Computed values

LAK on r2SCAN geometries run on amorphous In-Ga mixed oxide with a molar In-to-Ga ratio of 3:1, In atom (bonded to 5 O; to 6 O without the defect; 3.42 Å from the defect) at an O vacancy holding one H (charge +1; as H on metal; the missing O was bonded to 4 In; nearest metals In at 2.1 Å, In at 2.2 Å, In at 2.3 Å, In at 3.0 Å and Ga at 3.3 Å) (remark: such values missed their lab check, which had only other elements; a learned potential made the glass) finished: quadrupole coupling C_Q of ¹¹⁵In = 270 MHz
RPBE ΔSCF on r2SCAN+rVV10 geometries run on Ru(0001) surface with a 1/4 ML p(2×2) oxygen adlayer in hcp hollow sites, F atom (bonded to W; one of 4 alike) of intact adsorbed WF6, adsorbed at an areal density of 0.99/nm² (remark: not checked against measurements; partly dissociated, with a bond stretched by over 18%; a bond of the surface opens) finished: core-level F 1s binding-energy shift (relative to F bonded to W in gaseous WF6, after adding the adsorbate-free surface's work function) = -4.52 eV